At the r2SCAN level, cubic Ru2Zn3 (P4_132, cubic) shows an electronic density of states at the Fermi level N(EF) of 0.39 per eV per atom.
At the r2SCAN level, hexagonal LaCo3Ni2 (P6/mmm, hexagonal) shows an electronic density of states at the Fermi level N(EF) of 0.90 per eV per atom.
At the r2SCAN level, monoclinic Cu3Nb(PO4)4 (Pm, monoclinic) shows an electronic density of states at the Fermi level N(EF) of 0.087 per eV per atom.
According to r2SCAN, rhombohedral Y8NiSe4S3 (R-3m, rhombohedral) has an electronic density of states at the Fermi level N(EF) of 0.33 per eV per atom.
At the r2SCAN level, monoclinic Zr2Pd2P3 (C2/m, monoclinic) shows an electronic density of states at the Fermi level N(EF) of 0.26 per eV per atom.
At the r2SCAN level, tetragonal Ba2AgGa4Ge3 (P-4m2, tetragonal) shows an electronic density of states at the Fermi level N(EF) of 0.37 per eV per atom.
At the r2SCAN level, LaZnGaAl2 (I-4m2) shows an electronic density of states at the Fermi level N(EF) of 0.22 per eV per atom.
According to r2SCAN, Mg3Ag2Zn7 (R-3m) has an electronic density of states at the Fermi level N(EF) of 0.20 per eV per atom.
At the r2SCAN level, monoclinic Mg2In12Sn5 (C2/m, monoclinic) shows an electronic density of states at the Fermi level N(EF) of 0.43 per eV per atom.
At the r2SCAN level, trigonal ZrTi6Mo2 (P-3m1, trigonal) shows an electronic density of states at the Fermi level N(EF) of 1.11 per eV per atom.
According to r2SCAN, orthorhombic Nb6Mo5Co (Immm, orthorhombic) has an electronic density of states at the Fermi level N(EF) of 0.61 per eV per atom.
At the r2SCAN level, rhombohedral Sc4Ir3Ag (R-3m, rhombohedral) shows an electronic density of states at the Fermi level N(EF) of 0.53 per eV per atom.